DFT results

## rhombohedral SnSb2Te4 (space group R-3m)
GW (G₀W₀@r²SCAN) results
remark: doubtful: the step to a band edge, which was taken from another method's bands, may not hold here
computed largest gap near EF: 0.396 eV
computed energy gap between occupied and unoccupied states: 0.396 eV

## orthorhombic Al4NP2As (space group Pmm2), point defect Va_P⁰ (site 1 of 2), cell size N_atoms = 32
DD-r²SCANH results
remark: doubtful: the run may have ended in a false, metastable or unconverged electronic or spin state
computed largest gap near EF: 0.516 eV
computed energy gap between occupied and unoccupied states: 0.000 eV
net spin magnetic moment per cell: 0.500 Bohr magnetons
maximum local spin moment: 0.057 Bohr magnetons